r²SCAN-D4//ωB97X-D3(BJ) gives gaseous SiHClBr2 (name: dibromochlorosilane) an adiabatic ionization energy (AIE) of 10.20 eV.

PBE0-D3(BJ)//ωB97X-D3(BJ) predicts that gaseous Al(iPr)Cl (name: chloro(isopropyl)aluminium) has an adiabatic ionization energy (AIE) of 6.83 eV.

B2GP-PLYP-D3(BJ)//ωB97X-D3(BJ) gives gaseous CuBr (name: copper monobromide) (remark: not checked against measurements; includes a large, rough spin-orbit shift) an adiabatic ionization energy (AIE) of 9.55 eV.

ωB97M-V//ωB97X-D3(BJ) gives gaseous GeCl3(NEtMe) (name: trichloro(ethylmethylamino)germane) (remark: not checked against measurements; the ion is at best metastable) an adiabatic ionization energy (AIE) of 8.35 eV.

PBE0-D3(BJ)//ωB97X-D3(BJ) gives gaseous GeO (name: germanium monoxide) (remark: not checked against measurements) an adiabatic ionization energy (AIE) of 10.70 eV, a VEA of 0.27 eV, an AEA of 0.35 eV and a vertical detachment energy (VDE) of the anion of 0.41 eV.

CCSD(T)//ωB97X-D3(BJ) gives gaseous MoO2 (name: molybdenum dioxide) an adiabatic ionization energy (AIE) of 8.46 eV.

ωB97M-V//ωB97X-D3(BJ) gives gaseous Mo(CO)4(OH2) (name: aquatetracarbonylmolybdenum) (remark: not checked against measurements; far from the other functionals) an adiabatic ionization energy (AIE) of 7.11 eV.

ωB97M-V//ωB97X-D3(BJ) predicts that gaseous (CF3)2CFOCH2 (remark: not checked against measurements) has an adiabatic ionization energy (AIE) of 7.90 eV.

r²SCAN-D4//ωB97X-D3(BJ) predicts that gaseous ZnMe(iPr) (name: isopropyl(methyl)zinc) (remark: not checked against measurements) has an adiabatic ionization energy (AIE) of 7.78 eV.

PBE0-D3(BJ)//ωB97X-D3(BJ) gives gaseous ZnFCl (name: chlorofluorozinc) (remark: not checked against measurements) an adiabatic ionization energy (AIE) of 11.94 eV, a VEA of 0.36 eV, an AEA of 1.05 eV and a vertical detachment energy (VDE) of the anion of 2.30 eV.

ωB97M-V//ωB97X-D3(BJ) gives gaseous CH3NHC(CH)CH3 (remark: not checked against measurements) an IE_ad (rearranged cation structure) of 4.57 eV.

PBE0-D3(BJ)//ωB97X-D3(BJ) gives gaseous Fe(CO)5 (name: pentacarbonyliron) (remark: the double hybrid and the other functionals disagree) an adiabatic ionization energy (AIE) of 7.70 eV.